Within HSE06, a chemically disordered alloy of BaNi₀.₂₅Co₀.₇₅O₃ [P6₃/mmc, hexagonal] is found to have a theoretical band gap of 2.8 eV.
Within r²SCAN, a chemically disordered alloy of PdSeS (S fraction 0.5) [P4₂/m, tetragonal] is found to have a mean nearest neighbour distances (Pd–Se) of 2.45 Å and a mean nearest neighbour distances (Pd–S) of 2.37 Å.